Computed values

Compound; Space group; Functional; Remark; Energy of mixing from ZnNbF6 and ZnTaF6 in the Fm-3m structure [meV/atom]
Zn₃Ta₂NbF₁₈; Immm, orthorhombic; GGA-PBEsol; doubtful: the cell and its end members may not have kept one structure; -6.446